Simulation summary

crystal	system	method	remark	result
zircon-type ZrSiO4	lead incorporated on the silicon sublattice	r2SCAN with HSE06 band edges	spin-orbit coupling matters here, and is left out; a charge may not be stable; the host's gap may be too narrow	transition level above valence band (0/-1) 3.97 eV; transition level below conduction band (0/-1) 2.48 eV; transition level above valence band (-1/-2) 3.99 eV; transition level below conduction band (-1/-2) 2.46 eV
(101)-oriented alpha-cristobalite SiO2 with 4.9 Q3 Si-OH surface sites per nm²	band of the torsion of OH bonded to Si (one mode per cell) at the reacting site before the step Hf-O-H* + HfCl4 → Hf-O-HfCl3* + HCl (earlier: HfCl4 binds at O-H and loses Cl as HCl, then H2O replaces the grafted group's Cl with OH, releasing HCl (three times)), cell area 1.6 nm²	r2SCAN+rVV10	such values missed their lab check in r2SCAN+rVV10	harmonic wavenumber 814 cm-1
orthorhombic-phase (100) Hf0.5Zr0.5O2 on top of a-SiO2	Si atom (bonded to 3 O at 1.62 to 2.17 Å and 1 H at 1.64 Å; bonded to the added H; 0.2 Å into the amorphous SiO2 from the interface) at an O vacancy with added 2 H (charge -2; 0.1 Å into the amorphous SiO2 from the interface) in a stack	PBEsol ΔSCF on HSE06 geometries	atoms' shifts narrowly missed their lab check; one small model of the interface; the alloy is an ordered stand-in; the frozen core made Si's shifts 12% too large in test molecules	core-level Si 2p binding-energy shift (relative to the same atom without the defect) -2.22 eV; initial-state part of the Si 2p shift (relative to the same atom without the defect) -1.49 eV; final-state (screening) part of the Si 2p shift (relative to the same atom without the defect) -0.73 eV
hydroxylated m-HfO2(001) at a bridging OH coverage of 7.6 nm⁻²	surface Hf atom (bonded to 6 O, and to O of the adsorbate; 1.1 Å below the adsorbate-free surface's top heavy atom) beside intact adsorbed MeOH, adsorbate coverage of 0.95 per nm²	PBEsol ΔSCF on r2SCAN+rVV10 geometries	its lab check passed, but had no case like this; its calibration, in a metal, may not carry over; less sure for a transition metal in a compound	core-level Hf 4f7/2 binding energy (from the vacuum level of the adsorbate-free surface, calibrated to one measured line) 21.06 eV
penetration of atomic oxygen into the scandium-terminated (010) surface of ScSi	axes c < a < b, 1.7 O atoms/nm², from its most stable site up to 2.15 Å deep to that 2.15 to 4.3 Å deep	r2SCAN+rVV10 + harmonic transition-state theory on rescaled rev-vdW-DF2 geometries and vibrations	not checked against measurements; run without spin, though it may be magnetic	log10 of the rate constant in s⁻¹ (200 °C) 9.5; log10 of the rate constant in s⁻¹ (300 °C) 10.2; log10 of the rate constant in s⁻¹ (400 °C) 10.6
wurtzite gallium nitride	vacancy-magnesium pair (v_N–Mg_Ga), total spin moment of 1 μB in the +1 charge state and 0 μB in the 0 charge state	HISS + one-dimensional multiphonon theory with HSE06 coupling	one charge is never the lowest (negative U); other routes probably dominate; such values missed their lab check badly, and real capture can be far faster	direct multiphonon capture cross-section at 300 K (electron capture at charge +1) 2.3e-21 cm²
H_i near the Si3N4/GaN interface, both polar faces of GaN	5.0 Å inside the amorphous Si3N4 from interface 1, where it meets the Ga face (0001) of GaN, charge +1 geometry bonded to 1 N, charge -1 geometry bonded to 1 Si	TASK	one site in one model; one charge is only metastable; its depth differs with its charge; the same calculation in HSE06 missed its lab check	transition level above valence band of GaN (+1/0) 4.21 eV
Janus 2H MoSSe monolayer (no substrate) with substitutional Te_S	-	r2SCAN+rVV10	not checked against measurements	formation energy when neutral (from solid Te and α-S) 0.98 eV
amorphous InGaO_x (In/Ga = 1/2)	O atom (neighbours Ga at 1.94 Å (which has 6 O), In at 2.19 Å (5 O), In at 2.22 Å (6 O), In at 2.27 Å (6 O); 2.46 Å from the defect) at interstitial H (charge -1; as H on metal; nearest metals In at 1.7 Å, In at 2.3 Å, Ga at 3.0 Å, In at 3.1 Å and Ga at 3.1 Å)	LAK ΔSCF on r2SCAN geometries	not checked against measurements; a learned potential made the glass; usually not the lowest form at this charge; without the cell's charged background, about 0.2 eV higher per unit of positive charge	core-level O 1s binding-energy shift (relative to its element's mean in the defect-free film) -0.92 eV
α-alumina	magnesium-carbon pair (Mg_Al–C_Al), charge +1, spin 1/2, about C1 symmetry, nucleus: O with 4 Al at 1.84 to 1.98 Å, 2.61 Å from the atom with the most spin	HSE06	-	principal ¹⁷O hyperfine value (smallest in size) 1.79 MHz; principal ¹⁷O hyperfine value (middle in size) 1.83 MHz; principal ¹⁷O hyperfine value (largest in size) -10.3 MHz; core-polarization part of the isotropic ¹⁷O hyperfine coupling 2.98 MHz
antimonselite (antimony selenide)	palladium at an interstitial site	DD-RSH-CAM	a lower state may be missing; a charge may not be stable; a further charge may be stable; this method missed its lab check	highest stable charge 4 e
O vacancy near the interface of HfO2/SiO2 on Si(001) (model 2)	in amorphous HfO2, 0.3 Å away from interface 3, which is the second interface between SiO2 and HfO2, with 3 bonds to Hf	TASK	one site in one model; a metastable level in HSE06; the same calculation in HSE06 missed its lab check	transition level above valence band of Si (+1/0) 0.55 eV